When hydroxylated α-Al2O3(0001) (15.3 bridging OH per nm²) with adsorbed Si(NCO)4 (molecular adsorption, coverage 0.73 nm⁻²) is calculated with r2SCAN+rVV10, the deformation energy of the surface is 0.04 eV, the deformation energy of the adsorbate is 0.04 eV, the interaction energy of the deformed adsorbate and surface is -1.06 eV and the nonlocal dispersion term of the adsorption energy is -0.48 eV.
We ran r2SCAN+rVV10 on InMe3 adsorbed on aminated monoclinic HfO2(001), with 3.8 bridging NH2 and 3.8 bridging OH per nm² (molecular adsorption, coverage 0.95 nm⁻²) (remark: the surface is metastable, as it has a lower form) and found that its deformation energy of the surface is 0.10 eV, its deformation energy of the adsorbate is 0.19 eV, its interaction energy of the deformed adsorbate and surface is -1.46 eV and its nonlocal dispersion term of the adsorption energy is -0.46 eV.
We ran r2SCAN+rVV10 on Hf(MeCp)2Me(OMe) adsorbed on TiN(111), with a full layer of O in the places of the next N (molecular adsorption, coverage 0.68 nm⁻²) (remark: an idealized termination; a bond of the surface opens) and found that its deformation energy of the surface is 1.49 eV, its deformation energy of the adsorbate is 0.55 eV, its interaction energy of the deformed adsorbate and surface is -3.77 eV and its nonlocal dispersion term of the adsorption energy is -0.65 eV.
When Hf(NMe2)4 adsorbed on amorphous Si3N4 with 4.3 NH2 and 4.3 NH per nm² (molecular adsorption, coverage 0.86 nm⁻²) is calculated with r2SCAN+rVV10 (remark: one small patch, and a learned potential made the glass; the surface is metastable, as it has a lower form; a bond of the surface opens), the deformation energy of the surface is 2.72 eV, the deformation energy of the adsorbate is 1.58 eV, the interaction energy of the deformed adsorbate and surface is -5.96 eV and the nonlocal dispersion term of the adsorption energy is -0.83 eV.
We ran r2SCAN+rVV10 on AlCl3 adsorbed on Si(110), with one H on each top Si atom (coverage 0.80 per nm², intact) and found that its deformation energy of the surface is 0.07 eV, its deformation energy of the adsorbate is 0.22 eV, its interaction energy of the deformed adsorbate and surface is -0.95 eV, its nonlocal dispersion term of the adsorption energy is -0.27 eV, its zero-point energy change on adsorption is 0.02 eV and its highest harmonic wavenumber of the adsorbate is 579 cm-1.
We ran r2SCAN+rVV10 on MoCl5 adsorbed on bare β-Mo2N(001) (coverage 0.69 per nm², intact) (remark: the surface is metastable, as it has a lower form) and found that its deformation energy of the surface is 0.60 eV, its deformation energy of the adsorbate is 2.34 eV, its interaction energy of the deformed adsorbate and surface is -10.17 eV, its nonlocal dispersion term of the adsorption energy is -0.84 eV, its zero-point energy change on adsorption is 0.04 eV and its highest harmonic wavenumber of the adsorbate is 340 cm-1.
When WCl5 on H-covered Ru(0001) (θ_H = 1 ML, fcc hollows) (molecular adsorption, coverage 0.99 nm⁻²) is calculated with r2SCAN+rVV10, the deformation energy of the surface is 0.01 eV, the deformation energy of the adsorbate is 0.01 eV, the interaction energy of the deformed adsorbate and surface is -0.63 eV, the nonlocal dispersion term of the adsorption energy is -0.45 eV, the zero-point energy change on adsorption is 0.01 eV and the highest harmonic wavenumber of the adsorbate is 418 cm-1.
When SiF2 adsorbed on a bare TiSi2 (C54) (001) slab (molecular adsorption, coverage 0.64 nm⁻²) is calculated with r2SCAN+rVV10 (remark: the thin slab distorts; the surface is metastable, as it has a lower form; a bond of the surface opens), the deformation energy of the surface is 0.35 eV, the deformation energy of the adsorbate is 0.20 eV, the interaction energy of the deformed adsorbate and surface is -3.20 eV, the nonlocal dispersion term of the adsorption energy is -0.21 eV, the zero-point energy change on adsorption is 0.06 eV and the highest harmonic wavenumber of the adsorbate is 870 cm-1.